DFT results

Compound; Space group; Functional; Atomic volume [Å³ per atom]
monoclinic Cs2RbTl3Br6; C2/m, no. 12; r²SCAN+rVV10; 40.1
tetragonal Ce2PuO4Se; P4/mmm, no. 123; r²SCAN+U; 17.3
AuZn13; C2/m; r²SCAN; 14.8
monoclinic Ca2Pd3Bi2; C2/m, no. 12; r²SCAN; 23.1